crystal & space group & system & functional & work function Φ [eV] \\
\hline
NbS$_{2}$ & - & neutral missing S atom (V$_\text{S}$) in a sheet, 36-atom cell & revPBE & 5.64 \\
FeCo2 & P-3m1 & (0001) surface, 18.2 Å film & PBE+D2 & 5.07 \\